Calculated properties

Compound & Symmetry & System & Method & Remark & Result \\
\hline
4H-silicon carbide & - & Mg dopant on a Si site next to a B dopant on a C site (Mg_Si–B_C), on h-site C and h-site Si, spin moment 0 μB for charge +3 and 1 μB for charge +2, metastable state at charge +2 & HSE06 & it has rearranged away from the named sites; the same atoms are lower as another defect; one charge is never the lowest (negative U); such energies were too low in their lab check & E_em^vert (e⁻ capture, initial q = +3) 1.35 eV; vertical absorption energy for exciting an electron from the defect at charge +2 to the conduction band 2.34 eV; vertical luminescence energy for valence-band hole capture, initial defect charge +2 0.80 eV; optical ionization energy (vertical) for hole detrapping from charge +3 1.80 eV \\
rutile TiO2 & P42/mnm & Ru on Ti's site, net spin 2 μB at charge 0 and 1 μB at charge -1 & HSE06 & depends on the cell's size; the host also self-traps holes; such energies were too low in their lab check & vertical luminescence energy for valence-band hole capture, initial defect charge -1 1.43 eV; optical ionization energy (vertical) for hole detrapping from charge 0 2.86 eV \\